Simulation summary

r2SCAN-D4/SMD//B3LYP-D4 predicts that the aqueous-phase scission of the Si-O linkage by F⁻ in the Si(CH3)F2-OSiH3 cluster representing a low-κ organosilicate dielectric (explicit solvation by 3 further H2O, 1 mol dm⁻³ etchant, by an associative mechanism) (remark: this method missed its lab check; no saddle was found, so a constrained structure stands in for it) has a G_rel(TS2) at 25 °C (Si–O bond rupture, isolated reactants = 0) of 65.7 kJ mol⁻¹. r2SCAN-D4/SMD//B3LYP-D4 predicts that the aqueous cleavage of the Si-Ge bond of SiH2(GeH3)-GeH3 (a cluster model of SiGe) by NH2O⁻ (3 further explicit waters, etchant at 1 mol/L, associative path) (remark: this method missed its lab check; no saddle was found, so a constrained structure stands in for it; in ωB97M-V/SMD it lies below a neighboring minimum, so is no barrier from that side) has a G_rel(TS2) at 25 °C (Si–Ge bond rupture, isolated reactants = 0) of 22.4 kJ mol⁻¹.